DFT results

| Formula | Symmetry | System | Functional | Remark | Result |
|---|---|---|---|---|---|
| Ta₅Ga₂C₃ | R-3m | Si on the Ga site, substitution level 1/8 | DFT-r2SCAN | - | unit-cell edge length a 3.103 Å; c 48.48 Å; mean dopant-site bond length (CN = 12) 2.931 Å; ΔV/V (per-atom volumes) -0.376 % |
| Ta₄CuGa | I422 | Co on the Cu site, substitution level 1/4 | PET-OMat-S (machine-learned potential) | - | energy of substitution -0.61 eV |
| ScNi₂B₂C | I4/mmm | - | DFT (LDA) | doubtful: it includes the strain energy of another functional's geometry | formation energy per atom -0.54 eV atom⁻¹ |
| Pd₇Ni₅ | - | (100) slab, about 11 Å thick, with copper in place of the outermost nickel | DFT-r2SCAN | - | average DOS within approximately ±0.2 eV of the Fermi level 0.754 states/eV per atom; near-E_F spin polarization -51.38 %; largest atomic spin magnetic moment 1.153 Bohr magnetons |
| (11-20)-oriented Hf₄AuGeN₂ surface | P-6m2 | 6.4-Å-thick slab | DFT-HSE06 | - | E_vac − E_F 3.59 eV |
| (100)-oriented PbO₂ surface | Pnnm | 12.5-Å-thick slab | DFT-PBEsol | - | γ_surf 0.83 J/m^2 |
| (11-20)-oriented Sc₂CuGa₃ surface | P3m1 | 6.3-Å-thick slab | DFT-r2SCAN | - | γ_surf 1.56 J/m^2 |
| In2AlN3 | P63mc | neutral Al vacancy, 48-atom cell | DFT-r2SCAN | - | net μ_spin per cell 3 Bohr magnetons; largest atomic spin magnetic moment 0.711 Bohr magnetons |